DFT (r2SCAN) predicts that Hf on In's site with added H near the interface of amorphous HfO2 on amorphous In2O3 (3.0 Å into the amorphous In2O3 from interface 1) (remark: one site in one model; a metastable level in HSE06; the glass itself may hold the carrier; includes a wider rearrangement of the stack; the same calculation in HSE06 missed its lab check) has a +4/+3 CTL referenced to the VBM of amorphous In2O3 of 0.87 eV.